Simulation summary

HSE run on O vacancy with 2 N in place of 2 O beside it near the interface of amorphous SiO2 on β-Ga2O3(-201), β-Ga₂O₃, d = 1.0 Å from interface 1 (remark: one site in one model; the defect moves or rebonds away from this site; includes a wider rearrangement of the stack; this method missed its lab check) finished: (+1/0) charge transition level above the VBM of β-Ga₂O₃ = 2.35 eV